First-principles data

| Formula | Symmetry | Theory | Remark | Electron effective mass [m0] |
|---|---|---|---|---|
| Ti2Pt2PbSi | P-4m2 | r2SCAN | doubtful | 1.10 |
| BeZn3STe3 | R3m | r2SCAN+D3(BJ)-ATM | - | 0.26 |
| MgGe2I6 | C2/m | rVV10 | - | 0.40 |
| Ba2LuPO6 | Fm-3m | r2SCAN | - | 0.42 |
| Ga7P2As5 | R3m | HISS | - | 0.13 |
| SrAg2Se2 | P-3m1 | optB88-vdW | - | 0.08 |
| cadmium pyroantimonate | C2/m | r2SCAN | - | 0.28 |
| Ba3Ga3Ge2SbO14 | P321 | SG4 | - | 0.38 |
| Cd2Zn3S2Se3 | R3m | mTASK | - | 0.19 |
| NaSrBi | F-43m | TM | - | 0.13 |
| K2NaSbO4 | I-4 | PBEsol | - | 0.48 |
| Ba2ScTaO6 | P4/mmm | PBEsol | - | 0.58 |
| BePb4SSe4 | R3m | r2SCAN | - | 0.72 |
| AsSBr | P2_1/m | r2SCAN+D3(BJ) | doubtful | 0.39 |
| CdLu2SiO6 | R-3 | PBEsol | - | 0.38 |
| Rb2CaThTe4 | P2/m | PBEsol | - | 0.63 |
| Hg3Zn3S4Se2 | P3m1 | TASK | - | 0.14 |
| TiSiC2 | P-4m2 | PBEsol | - | 0.50 |
| Al2Ga3P3Se3 | Pm | LDA | doubtful | 0.23 |
| CuNCO | Cmcm | PBEsol+D3(BJ) | - | 0.57 |
| Au2CdSiSe2STe | Cm | v2-sregTM | - | 0.54 |
| Cd6S5Se | Pmm2 | PBEsol | - | 0.10 |
| Sr2YAgS4 | P2/m | HSE06 | - | 0.47 |
| CaSnN2 | I-42d | LDA | - | 0.24 |